First-principles data

We ran r2SCAN+U on Na3FeSiO4(CO3) (P2_1/m, No. 11) and found that its n(O 2p) per atom summed over filled states is 5.1 and its occupied O 2p band center relative to the valence band maximum is -2.72 eV.